At the r2SCAN level, the (001) surface of Ti3Cu2Al4 (space group C2/m) (6.8 Å film) shows a γ_surf of 1.81 J/m^2.
At the PET-OMAD-S (machine-learned potential) level, a (010) slab of WVTaSi₆ (space group Fmm2) (slab thickness = 11.9 Å) shows a γ_surf of 2.23 J/m^2.
At the r2SCAN+rVV10 level, a (110) slab of Mo₄Ta₅Hf (space group P4/mmm) (slab thickness = 9.1 Å) shows a γ_surf of 2.87 J/m^2.
At the optB88-vdW level, a (110) slab of Ni₂PtCo (space group P4mm) (slab thickness = 7.4 Å) (remark: doubtful: it includes the strain energy of another functional's geometry) shows a γ_surf of 2.39 J/m^2.
At the PBEsol level, a (010) slab of Sc₄CP₂ (space group Pbam) (slab thickness = 10.3 Å) shows a γ_surf of 1.78 J/m^2.
At the HSE06 level, a (0001) slab of AlAg (space group P6₃/m) (slab thickness = 9.4 Å) (remark: doubtful: it includes the strain energy of another functional's geometry) shows a γ_surf of 0.73 J/m^2.
At the WC level, a (110) slab of CuMoTi₂ (space group Fm-3m) (slab thickness = 8.7 Å) (remark: doubtful: it includes the strain energy of another functional's geometry) shows a γ_surf of 2.27 J/m^2.
At the TM level, a (110) slab of SnZnCa (space group F-43m) (slab thickness = 11.7 Å) (remark: doubtful: it includes the strain energy of another functional's geometry) shows a γ_surf of 1.00 J/m^2.